Ti2VO5(OH) in P21/c | r2SCAN+U | V atomic magnetic moment μ(V): 1.50 μB
monoclinic Na3Ca2TeO6 in C2/m | r²SCAN | Te atomic magnetic moment μ(Te): 0.12 μB
trigonal Fr2PuF6 in P-3m1 | r2SCAN+U | Pu atomic magnetic moment μ(Pu): 3.51 μB
cubic Sc6Mg2CS in Fm-3m | r²SCAN | Sc atomic magnetic moment μ(Sc): 0.04 μB | Mg atomic magnetic moment μ(Mg): 0.03 μB
monoclinic Ba8CaAu4 in C2/m | r²SCAN | Ca atomic magnetic moment μ(Ca): 0.13 μB
tetragonal CrNi14Al in P4/mmm | r²SCAN | Cr atomic magnetic moment μ(Cr): -2.57 μB | Al atomic magnetic moment μ(Al): -0.03 μB
cubic Cu3MgNi4O12 in Im-3 | r2SCAN+U | Ni atomic magnetic moment μ(Ni): 1.00 μB | O atomic magnetic moment μ(O): -0.10 μB
orthorhombic HfCoSi in Pnma | r²SCAN | Co atomic magnetic moment μ(Co): 0.80 μB
Ce2NpN2Se2 in C2/m | r²SCAN | Ce atomic magnetic moment μ(Ce): 0.91 μB | Np atomic magnetic moment μ(Np): 2.48 μB | N atomic magnetic moment μ(N): -0.12 μB
Y2ScSi2 in P4/mbm | r²SCAN | Y atomic magnetic moment μ(Y): 0.06 μB | Sc atomic magnetic moment μ(Sc): 0.18 μB
tetragonal Ca7MgZn2 in I4/mmm | r²SCAN | Mg atomic magnetic moment μ(Mg): 0.13 μB | Zn atomic magnetic moment μ(Zn): 0.26 μB
orthorhombic Mn5Al in Cmmm | r²SCAN | Al atomic magnetic moment μ(Al): -0.07 μB
triclinic Sr2AgCuF8 in P-1 | r2SCAN+U | Ag atomic magnetic moment μ(Ag): 0.58 μB | Cu atomic magnetic moment μ(Cu): -0.79 μB
Ba3MnMo2O9 in C2 | r2SCAN+U | Mn atomic magnetic moment μ(Mn): 4.16 μB | Mo atomic magnetic moment μ(Mo): -0.46 μB
rhombohedral K2BeMnCl6 in R32 | r2SCAN+U+rVV10 | Mn atomic magnetic moment μ(Mn): 4.27 μB
hexagonal LaCuGa in P63/mmc | r²SCAN | La atomic magnetic moment μ(La): 0.12 μB | Cu atomic magnetic moment μ(Cu): 0.06 μB | Ga atomic magnetic moment μ(Ga): 0.09 μB
monoclinic Ce3CCl5 in C2/c | r2SCAN+U | C atomic magnetic moment μ(C): -0.04 μB
NaLaFeO4 in I4mm | r2SCAN+U | Fe atomic magnetic moment μ(Fe): 3.40 μB
BiSnMoO6 in P42nm | r2SCAN+U | Mo atomic magnetic moment μ(Mo): 0.54 μB
Ag2AlF6 in P21/c | r²SCAN | Ag atomic magnetic moment μ(Ag): 0.33 μB
triclinic SrPuO2(SeO3)2 in P-1 | r²SCAN | Pu atomic magnetic moment μ(Pu): 1.64 μB
tetragonal La5GeSi2 in I4/mcm | r²SCAN | Ge atomic magnetic moment μ(Ge): -0.05 μB
FeCo6 in I4/mmm | r²SCAN | Fe atomic magnetic moment μ(Fe): 3.00 μB
Mn2NiRh9 in P4/mmm | r²SCAN | Ni atomic magnetic moment μ(Ni): 1.00 μB
trigonal KPtTeO6 in P312 | r²SCAN | Pt atomic magnetic moment μ(Pt): 0.30 μB
monoclinic Fe3Co in P2/m | r²SCAN | Co atomic magnetic moment μ(Co): 2.00 μB
tetragonal La2AgGa in P4/mmm | r²SCAN | La atomic magnetic moment μ(La): 0.07 μB
monoclinic CuMn4O8 in C2/m | r2SCAN+U | Cu atomic magnetic moment μ(Cu): -0.62 μB
cubic LaMn3Ti4O12 in Im-3 | r2SCAN+U | Mn atomic magnetic moment μ(Mn): 4.17 μB | Ti atomic magnetic moment μ(Ti): 0.24 μB
monoclinic FeP5O15 in P21/m | r2SCAN+U+rVV10 | Fe atomic magnetic moment μ(Fe): 4.09 μB
monoclinic InNpBr4 in C2/c | r2SCAN+rVV10 | Np atomic magnetic moment μ(Np): 3.73 μB
Zr2Ni17 in R-3m | r²SCAN | Zr atomic magnetic moment μ(Zr): -0.14 μB